Calculated properties

RPBE//PBE0-D3(BJ) run on gas-phase reaction Al(Me-amd)(C2H5)2 → Al(Me-amd)(C2H5)(CH2) + CH3, Me-amd: N,N'-dimethylacetamidinate (remark: not checked against measurements) finished: reaction enthalpy at 298 K = 311.8 kJ/mol